Within LC-ωPBE, a Si dangling bond (backed by three Si, a centre of the Pb family) near the interface of SiO2 on Si0.75Ge0.25(110) with the in-plane lattice parameter of the Si0.75Ge0.25 fixed to that of Si (0.9 Å into the Si0.75Ge0.25 from interface 1, total charge 0, reaction: Si• + HCl → Si-Cl + H) (remark: one path at one site in one model; the released atom ends up bonded, not free; not checked against measurements) is found to have an initial-state energy relative to the isolated neutral dangling bond and gas-phase HCl of 1.13 eV, an apparent activation energy relative to the separated neutral dangling bond and gas-phase HCl of 1.51 eV and an asymptotic reaction energy (separated reactants to separated products) of 0.68 eV.